HSE gives Ba<sub>3</sub>Au<sub>2</sub>Zn<sub>2</sub>As<sub>4</sub> [P-3m1] (-1.5% [1-100] uniaxial strain) a theoretical band-gap energy of 0.15 eV. PET-MAD-S 1.6 (machine-learned potential) predicts that Ta<sub>4</sub>W<sub>2</sub>Mo<sub>3</sub> [P-3m1] (remark: without LO-TO splitting) has a highest optical phonon frequency at Γ of 204 cm-1. GGA-PBEsol gives Zn<sub>2</sub>HgAsI<sub>3</sub> [Pm] (+1.6% equibiaxial strain in (010)) (remark: without LO-TO splitting) a highest optical phonon frequency at Γ of 253 cm-1. HISS gives NbIrTiAl [F-43m] (remark: not the ground state; without LO-TO splitting) a highest optical phonon frequency at Γ of 326 cm-1.